First-principles data

When Cd3Zn4S6Se in R3m is calculated with DFT (LDA) (remark: doubtful: it includes the strain energy of another functional's geometry), the enthalpy of formation is -0.75 eV/atom. When Ni₄Cr in I4/m is calculated with PET-OMat-S (machine-learned potential), the Hill-averaged shear modulus GH is 104.1 GPa, the E_VRH is 267.4 GPa, the second-order elastic constant C11 is 323.6 GPa, the second-order elastic constant C12 is 135.3 GPa, the second-order elastic constant C13 is 164.6 GPa and the second-order elastic constant C33 is 282.9 GPa. We ran DFT-PBEsol on HgSb₂S₂Cl₂ in C2/m and found that its minimum optical phonon frequency ω_min at the Γ point (imaginary modes negative) is 21.30 cm-1. When PbIn₂Au₂Sb in R3m is calculated with SevenNet-l3i5 (machine-learned potential), the minimum optical phonon frequency ω_min at the Γ point (imaginary modes negative) is 21.88 cm-1. We ran B3LYP on Mg₂C in Fm3̄m (+2.25% biaxial strain in (110), no Poisson relaxation) and found that its computed Eg^dir is 2.492 eV. When CuCdOS in P4/nmm (biaxial ε∥ = +1.5%, (100) plane) is calculated with SevenNet-0 (machine-learned potential), the minimum optical phonon frequency ω_min at the Γ point (imaginary modes negative) is 35.69 cm-1. We ran OFR2 on Ga₄NAs₃ in Pmm2 (lattice parameters set to Ga₄NP₃ values) and found that its mean density of states in a window of roughly ±0.2 eV centred on EF is 0.030 states/eV per atom. When Ca2Pd2In in Immm (on the lattice of Ca2Pd2Ag) is calculated with DFT-PBEsol, the electron-phonon coupling constant λ is 0.277 and the electron mean free path (EMFP) at room temperature is 10.72 nm. We ran TM on NbScGe in P4/nmm and found that its mean density of states in a window of roughly ±0.4 eV centred on EF is 0.750 states/eV per atom. When WMoNaK₃O₈ in P3m1 (-0.5% uniaxial deformation along [112̄0]) is calculated with MACE-MPA-0 (machine-learned potential) (remark: doubtful: the cells may differ in a second way, such as a distortion that only some of them made, so their differences needn't come from the stated change), the minimum optical phonon frequency ω_min at the Γ point (imaginary modes negative) is -28.91 cm-1. When In₃Pd₂ in P3̄m1 (biaxial ε∥ = -2.4%, (0001) plane) is calculated with HSE03, the mean density of states in a window of roughly ±0.2 eV centred on EF is 0.249 states/eV per atom. When KCdP in P4/nmm is calculated with PET-OMat-S+D3(BJ) (machine-learned potential), the bulk modulus B is 35 GPa. When ZrSi₃C₄ in P4̄m2 is calculated with DFT-PBEsol, the computed VBM–CBM gap is 0.45 eV. We ran DD-r2SCANH on Ga4AlBN6 in R3 (-2% uniaxial strain along [0001]) and found that its computed Eg^dir is 4.810 eV. When Sn₃GeSi₆ in R3m is calculated with DFT-PBEsol, the Hill-averaged shear modulus GH is 37.99 GPa, the E_VRH is 95.84 GPa, the second-order elastic constant C11 is 115.8 GPa, the second-order elastic constant C12 is 44.15 GPa, the second-order elastic constant C13 is 35.32 GPa and the second-order elastic constant C33 is 142.8 GPa. We ran PET-OMAD-S (machine-learned potential) on RuV₂ in I4/mmm and found that its mean atomic volume is 13.0 A^3/atom. When InYN₂ in I4̄2d is calculated with MACE-MPA-0 (machine-learned potential), the enthalpy of formation is -0.69 eV/atom. We ran DFT-HSE06 on AuHf₄GeC₂ in P6̄m2 and found that its computed VBM–CBM gap is 0.00 eV. When Si₄C₃Ge in I4̄2m is calculated with MN12-SX, the computed VBM–CBM gap is 0.90 eV. When Ge2BiSbTe5 in Cm is calculated with DFT-PBEsol, the minimum optical phonon frequency ω_min at the Γ point (imaginary modes negative) is -43.21 cm-1. We ran DFT-HSE06 on Al₂MgSe₄ in I4̄2m (biaxial ε∥ = -1.5%, (001) plane) and found that its computed VBM–CBM gap is 3.10 eV. When RuCuBi2O6 in R3 is calculated with SevenNet-l3i5 (machine-learned potential) (remark: not the ground state), the minimum optical phonon frequency ω_min at the Γ point (imaginary modes negative) is 64.24 cm-1. When PtPdLa₄Si₆ in C2 is calculated with DFT-r2SCAN, the mean density of states in a window of roughly ±0.4 eV centred on EF is 0.435 states/eV per atom, the highest Gamma-point phonon wavenumber of the calculated cell is 392.4 cm-1 and the energy of mixing ΔE_mix (reference states: La₂PdSi₃ and La₂PtSi₃, both in space group Imm2) is -0.723 meV atom⁻¹. When Nb₂PbO₆ in C2/m (biaxial ε∥ = +3%, (001) plane) is calculated with AM05, the computed Eg^dir is 2.629 eV.